First-principles data

amorphous indium zinc oxide with an atomic In:Zn ratio of 1:5, O atom (of a hydroxyl; neighbours Zn at 1.98 Å (which has 4 O), Zn at 2.00 Å (4 O), Zn at 2.13 Å (4 O); H at 0.968 Å; 0.97 Å from the defect) at interstitial H (charge +1; as a hydroxyl; nearest metals Zn at 2.5 Å, Zn at 2.5 Å, Zn at 2.6 Å, Zn at 2.7 Å and Zn at 2.8 Å); r²SCAN ΔSCF (remark: a learned potential made the glass; includes a lasting rearrangement of the glass; without the cell's charged background, about 0.2 eV higher per unit of positive charge); O 1s core-level shift (CLS) from the mean O binding energy in the pristine film 2.48 eV
beta-Ga2O3 (space group C2/m), C on O's site next to a vacancy of O, charge +2, on the O site with 4 Ga at 1.87 to 2.08 Å and the O site with 3 Ga at 1.84 to 1.94 Å, atom: O with 1 C at 1.57 Å and 2 Ga at 1.94 to 1.96 Å, 1.6 Å from the defect; PBEsol ΔSCF on r²SCAN geometries (remark: such values missed their lab check); O 1s binding energy shift with respect to the corresponding site in the pristine bulk 2.37 eV; O 1s XPS chemical shift vs. the mean of all oxygen sites in the defect-free crystal 2.48 eV